Calculated properties

[RPBE on r2SCAN geometries] tantalum(III) nitride (P-6m2), Ga interstitial defect (Ga_i) (remark: not checked against measurements; it pushes an atom of N off its site): heat of solution of Ga from bulk gallium = 9.98 eV
[r2SCAN meta-GGA] nickel monoaluminide (Pm-3m), Y on the Ni site (YNi) (remark: not checked against measurements; may not be converged with the cell's size): Y impurity formation energy, referenced to bulk Y and bulk Ni = 4.05 eV
[PBEsol on r2SCAN geometries] ruthenium monosilicide (Pm-3m), Sn interstitial defect (Sn_i) (remark: not checked against measurements; it pushes an atom of Si off its site): heat of solution of Sn from bulk tin = 8.33 eV
[RPBE on r2SCAN geometries] germanium interstitial in amorphous Ni60Nb40, relaxed from the largest voids, mean over sites (remark: not checked against measurements; a learned potential made the glass): heat of solution relative to bulk Ge = -0.21 eV, E_sol at the saddle point of the easiest hop, referenced to bulk Ge = 0.94 eV
[r2SCAN meta-GGA] Ni2Si (Pnma), Be on Ni's site, the lowest of the inequivalent sites, rich limits set by the pure elements or spontaneous vacancies, ignoring other compounds (remark: not checked against measurements): defect formation energy of dissolved Be, Ni-rich chemical potentials, bulk Be reference = 0.76 eV, defect formation energy of dissolved Be, Si-rich chemical potentials, bulk Be reference = -0.03 eV
[PBEsol on r2SCAN geometries] molybdenum hemicarbide (Pbcn), Zn on the Mo site (ZnMo) (remark: not checked against measurements): Zn impurity formation energy, referenced to bulk Zn and bulk Mo = 1.73 eV
[r2SCAN meta-GGA] niobium interstitial in amorphous TaN, relaxed from the largest voids, mean over sites (remark: not checked against measurements; a learned potential made the glass; an estimate, as the glass settled further at some sites): heat of solution relative to bulk Nb = 0.32 eV
[optB86b-vdW on r2SCAN geometries] gold dialuminide (Fm-3m), Zn on the Au site (ZnAu) (remark: not checked against measurements): Zn impurity formation energy, referenced to bulk Zn and bulk Au = 1.43 eV
[PBEsol on r2SCAN geometries] V2AlC (P63/mmc), interstitial Fe (remark: not checked against measurements): heat of solution of Fe from bulk iron = 2.90 eV
[r2SCAN meta-GGA] Ni2Al3 (P-3m1), K on the Al site (KAl), the lowest of the inequivalent sites (remark: not checked against measurements): K impurity formation energy, referenced to bulk K and bulk Al = 5.45 eV
[DD-PBE0 on r2SCAN geometries] an extra Ni atom in amorphous Hf2Si2O5N2, charge 0, mean over cells' lowest sites (remark: not checked against measurements; a learned potential made the glass): solution energy referenced to the isolated Ni atom = -2.15 eV
[PBEsol on rescaled r2SCAN geometries] niobium trialuminide (I4/mmm), N bound to the Nb vacancy, N next to 5 Al, including the vacancy's formation, N taken from N2 gas, removed Nb referred to the pure element (remark: not checked against measurements): solution energy without ZPE correction = 1.79 eV, energy of dissolution (r2SCAN ZPVE included) = 1.80 eV
[r2SCAN meta-GGA] molybdenum monophosphide (P-6m2), Ga on the P site (GaP), rich limits set by the pure elements or spontaneous vacancies, ignoring other compounds (remark: not checked against measurements): defect formation energy of dissolved Ga, Mo-rich chemical potentials, bulk Ga reference = 0.16 eV, defect formation energy of dissolved Ga, P-rich chemical potentials, bulk Ga reference = 1.58 eV
[rev-vdW-DF2 on r2SCAN+rVV10 geometries] a-TiSi2O6, one N2 molecule, at one cell's lowest site, centred 3.12 Å from the nearest atom of the undisturbed glass, closest contact N to Ti 2.60 Å (remark: not checked against measurements; a learned potential made the glass; bonds of the glass change): dissolution energy (referenced to the free gas, negative if favorable) = -0.35 eV
[r2SCAN meta-GGA] OsAl (Pm-3m), Y on the Al site (YAl) (remark: not checked against measurements): Y impurity formation energy, referenced to bulk Y and bulk Al = 2.22 eV
[optB86b-vdW on r2SCAN geometries] trimolybdenum silicide (Pm-3n), W on the Mo site (WMo), rich limits set by the pure elements or spontaneous vacancies, ignoring other compounds (remark: not checked against measurements): defect formation energy of dissolved W, Mo-rich chemical potentials, bulk W reference = 0.34 eV, defect formation energy of dissolved W, Si-rich chemical potentials, bulk W reference = -0.07 eV
[RPBE on rescaled r2SCAN geometries] rhodium monosilicide (Pnma), He bound to the Si vacancy, He next to 4 Rh, including the vacancy's formation, He taken from He gas, removed Si referred to the pure element (remark: not checked against measurements): solution energy without ZPE correction = 4.27 eV, energy of dissolution (r2SCAN ZPVE included) = 4.34 eV
[PBEsol on r2SCAN geometries] TiAlN2 (I41/amd), Ta on Ti's site, an ordered alloy (remark: not checked against measurements): Ta impurity formation energy, referenced to bulk Ta and bulk Ti = 1.62 eV
[PBEsol on r2SCAN geometries] MoN (Pnma), interstitial Rh (remark: not checked against measurements; the perfect host can distort, which makes this less sure): heat of solution of Rh from bulk rhodium = 7.18 eV
[PBEsol on rescaled r2SCAN geometries] tungsten monocarbide (P-6m2), Cl bound to the W vacancy, Cl next to 5 W and 5 C, host C displaced off the lattice sites, including the vacancy's formation, Cl taken from HCl with release of H2, removed W referred to the pure element (remark: not checked against measurements): solution energy without ZPE correction = 9.17 eV, energy of dissolution (r2SCAN ZPVE included) = 9.19 eV
[RPBE on rescaled r2SCAN geometries] Nb2N (P-31m), Cl trapped at a vacancy of N, the lowest of the inequivalent N sites, Cl next to 6 Nb, including the vacancy's formation, Cl taken from Cl2 gas, removed N referred to the pure element (remark: not checked against measurements): solution energy without ZPE correction = 4.94 eV, energy of dissolution (r2SCAN ZPVE included) = 4.99 eV
[r2SCAN+rVV10 on r2SCAN geometries] extra Bi atom in porous organosilicate glass (SiCOH) with two methyl groups to three Si, charge +1, Fermi level at mid-gap, mean over cells' lowest sites (remark: not checked against measurements; the glass is a bond-switching model): heat of solution relative to bulk Bi = 2.88 eV, solution energy referenced to the isolated Bi atom = 0.33 eV
[optB86b-vdW on r2SCAN geometries] platinum dialuminide (Fm-3m), Ca on the Al site (CaAl), rich limits set by the pure elements or spontaneous vacancies, ignoring other compounds (remark: not checked against measurements): defect formation energy of dissolved Ca, Pt-rich chemical potentials, bulk Ca reference = -0.35 eV, defect formation energy of dissolved Ca, Al-rich chemical potentials, bulk Ca reference = 0.98 eV
[PBEsol on rescaled r2SCAN geometries] titanium disilicide (Cmcm), P bound to the Si vacancy, the lowest of the inequivalent Si sites, P next to 2 Si and 6 Ti, including the vacancy's formation, P taken from P2 gas, removed Si referred to the pure element (remark: not checked against measurements): solution energy without ZPE correction = -1.21 eV, energy of dissolution (r2SCAN ZPVE included) = -1.18 eV
[r2SCAN meta-GGA] zirconium boride (P6/mmm), Au on the Zr site (AuZr) (remark: not checked against measurements; may not be converged with the cell's size): Au impurity formation energy, referenced to bulk Au and bulk Zr = 6.74 eV
[r2SCAN+rVV10 on r2SCAN geometries] extra La atom in porous organosilicate glass (SiCOH) with two methyl groups to three Si, charge 0, mean over cells' lowest sites (remark: not checked against measurements; the glass is a bond-switching model): heat of solution relative to bulk La = 0.86 eV, solution energy referenced to the isolated La atom = -3.36 eV
[RPBE on rescaled r2SCAN geometries] Ru2Al3 (I4/mmm), He interstitial defect (He_i), most stable site, He taken from He gas (remark: not checked against measurements): solution energy without ZPE correction = 4.30 eV, energy of dissolution (r2SCAN ZPVE included) = 4.40 eV
[RPBE on r2SCAN geometries] ditantalum carbide (P-3m1), Zn on the Ta site (ZnTa) (remark: not checked against measurements): Zn impurity formation energy, referenced to bulk Zn and bulk Ta = 2.96 eV
[RPBE on r2SCAN geometries] Ta2N (P-31m), Cd on N's site, the lowest of the inequivalent sites (remark: not checked against measurements): solution energy of Cd relative to bulk Cd and N2 = 9.59 eV
[r2SCAN+rVV10 on r2SCAN geometries] W_i in a-Si:H ([H] = 10 at.%), charge 0, mean over cells' lowest sites (remark: not checked against measurements; a learned potential made the glass): heat of solution relative to bulk W = 0.19 eV, solution energy referenced to the isolated W atom = -8.16 eV
[r2SCAN+rVV10] a-GeSe2, one Kr atom, at one cell's lowest site, centred 3.33 Å from the nearest atom of the undisturbed glass, closest contact Kr to Se 3.52 Å (remark: not checked against measurements; a learned potential made the glass): dissolution energy (referenced to the free gas, negative if favorable) = -0.16 eV, ZPE correction to the solution energy = 0.01 eV
[RPBE on r2SCAN geometries] IrAl (Pm-3m), Zr on the Ir site (ZrIr) (remark: not checked against measurements; a structure wasn't relaxed in its final electronic state; may not be converged with the cell's size): Zr impurity formation energy, referenced to bulk Zr and bulk Ir = 2.56 eV